First-principles data

compound, space group, method, calculated energy gap [eV]
triclinic Zn2SnSiAs4, P1, AM05, 0.0
tetragonal Sr4LiHgPd8Sb6, I-42m, TM, 0.0